Calculated properties

Calculations on a Pb dopant on an In site (PbIn) in trigonal Al5InN5As in P3m1, No. 156 (substituted fraction x = 1/4) with PET-MAD-S 1.6 (machine-learned potential) yield a substitutional energy of 1.98 eV.

Calculations on a Sn dopant on a Sb site (SnSb) (site 4 of 7) in monoclinic Al3In5PSb7 in Pm, No. 6 (substituted fraction x = 1/14) with DFT (PBEsol) yield a substitutional energy of 0.76 eV.

Calculations on a Hf dopant on a Nb site (HfNb) (site 5 of 7) in orthorhombic Pd3Nb13 in Amm2, No. 38 (substituted fraction x = 1/26) with TM (remark: doubtful: it includes the strain energy of another functional's geometry) yield a substitutional energy of -0.07 eV.

Calculations on a Ge dopant on a Si site (GeSi) (5-fold site) in orthorhombic Cu4AuLa2Si3 in C222, No. 21 (substituted fraction x = 1/9) with PET-OMAD-S (machine-learned potential) (remark: doubtful: it relaxed to a cell whose proportions differ from the given one's by over 8%) yield a substitutional energy of 0.00 eV.

With r2SCAN+D4+SOC, we obtain for Se substituting for Si in Zn2SiO4 in I-42d (1 in 6) a substitutional energy of 9.34 eV.

Calculations on a Bi dopant on a S site (BiS) in orthorhombic AgPS in Pnma, No. 62 (substituted fraction x = 1/8) with DFT (PBEsol) yield a substitutional energy of 1.52 eV.

Calculations on a Se dopant on an I site (SeI) in rhombohedral Mo3S3I in R-3, No. 148 (substituted fraction x = 1/4) with PET-MAD-S 1.6 (machine-learned potential) yield a substitutional energy of 0.12 eV.

With OFR2, we obtain for a P dopant on a N site (PN) (site 2 of 3) in hexagonal Nb3CN2 in P-6m2, No. 187 (substituted fraction x = 1/16) (remark: doubtful: it includes the strain energy of another functional's geometry) a substitutional energy of 2.93 eV.